Within PET-OMat-S (machine-learned potential), ordered Ba2In0.5Ga2.5Si (Imm2) (remark: doubtful: the cell and its end members may not have kept one structure) is found to have a mixing enthalpy with respect to P-6m2 Ba2Ga3Si and P-6m2 Ba2In3Si of 7.577 meV per atom.